Calculated properties

chalcopyrite NaPN$_2$, point defect Ge$_{\mathrm{P}}$, 1 in 8 by PBEsol => substitutional energy 3.50 eV
Nb1 Te4 W1 [P6̄m2], I_Te center (next to 3 Nb), 1 in 16 by rev-vdW-DF2 => substitutional energy -0.78 eV
tungsten(IV) telluride, point defect Sc$_{\mathrm{W}}$ in a sheet, 1 in 12 by PET-OMat-S (machine-learned potential) => substitutional energy -1.86 eV
Ga$_2$AlP$_2$As [P3m1, #156], point defect Si$_{\mathrm{P}}$ (next to 3 Al and 1 Ga), 1 in 8 by MACE-MPA-0 (machine-learned potential) => substitutional energy 1.67 eV
TiNbSi2 [Immm], Ta substituting for Nb, 1 in 8 by PET-OMAD-S (machine-learned potential) => substitutional energy 0.23 eV
WVO$_4$ [P-6m2, #187], point defect P$_{\mathrm{O}}$ (next to 3 W), 1 in 16 by PBE+D3(BJ) => substitutional energy 4.19 eV
MgZnSe$_2$ [P3m1, #156], point defect Cl$_{\mathrm{Se}}$ (next to 1 Mg and 3 Zn), 1 in 18 by r2SCAN (remark: doubtful) => substitutional energy 1.26 eV
HfMoN$_2$ [P-6m2, #187], point defect Cr$_{\mathrm{Mo}}$, 1 in 9 by MACE-MPA-0 (machine-learned potential) => substitutional energy -1.12 eV